First-principles data

Ba-Ni-Sn compound Ba2NiSn6 [P-3m1]
functional: DFT-r2SCAN
λ_dip (reflectance): 520 nm
dip reflectivity R_dip: 51 %